{"formula": "NaH", "sg": "P6₃/mmc, no. 194", "case": "carriers: holes", "xc": "PBEsol, with HSE06's band energies", "hole mobility μh along the most favorable axis, calculated with full matrix elements [cm2/V·s]": 29, "in-plane hole mobility (ab plane of a tetragonal, trigonal or hexagonal crystal) [cm2/V·s]": 3, "hole mobility μh along the tetragonal, trigonal or hexagonal c axis [cm2/V·s]": 29, "weighted hole mobility μ(m*_DOS/me)^(3/2) [cm2/V·s]": 210, "hole transport lifetime τtr [fs]": 10, "relative contribution of acoustic modes to the resistivity of holes, to the nearest 5% [%]": 60}
{"formula": "Al₄CO₄", "sg": "I4̄, no. 82", "xc": "an optimally tuned hybrid (PBE-based)", "computed Eg,dir − Eg,fund (OT hybrid functional) [eV]": 0.42, "SR exact-exchange weight from optimal tuning [%]": 29.7, "Wannier spread Ω of the orbital used for tuning [Å²]": 3.93}
{"formula": "BaAcTl2", "sg": "Amm2", "case": "no spin", "xc": "DFT (r2SCAN)", "formation energy per atom [eV atom⁻¹]": -0.47}
{"formula": "Zr₂Tc", "sg": "I4/mmm, no. 139", "xc": "DFT (r2SCAN)", "remark": "the magnetic order is undecided", "maximum on-site magnetic moment [μB]": 0.24, "magnetisation μ0M [T]": 0.00, "absolute DOS spin polarization at EF [%]": 0.0, "lowest energy among non-FM spin configurations, referenced to FM [meV per magnetic atom]": -3.1}
{"formula": "LiGe₂As₃", "sg": "Cc, no. 9", "xc": "r2SCAN+D4", "minimum energy spacing between the highest and second-highest valence bands near the band edge [eV]": 0.18, "hole effective mass in the lightest direction [m0]": 0.12, "effective hole mass mh* along the direction of largest mass [m0]": 1.82, "splitting between the top two valence bands at the VBM [eV]": 0.27, "larger of the average electron and hole effective masses [m0]": 0.29, "electron–hole directional contrast": 12.5}
{"formula": "Cs₄Ag₃Cl₃", "sg": "P321, no. 150", "case": "NM calculation", "xc": "vdW-DF3-opt2", "mass density [g cm⁻³]": 4.24, "DOS at EF [per eV per atom]": 0.154}
{"formula": "Hg₄TaCl₆", "sg": "Cmcm, no. 63", "xc": "r2SCAN+rVV10", "optical transmission window width above the lowest-energy plasmon [eV]": 0.24, "photon-energy span of the hyperbolic band [eV]": 2.32, "metric chroma (C*)": 19, "L* value": 71, "CIELAB red–green component": -4, "CIELAB b*": 18}
{"formula": "CsKBr₂", "sg": "Fm3̄m, no. 225", "xc": "r2SCAN+rVV10", "magnetic moment [μB/atom]": 0.00}